DFT results

## MgLa2FeSe6 (space group R-3)
r²SCAN results
net moment: 0.4 μB/atom

## Cr1 Fe2 Ni5 (space group I4/mmm, no. 139)
SCAN+rVV10 results
net moment: 1.4 μB/atom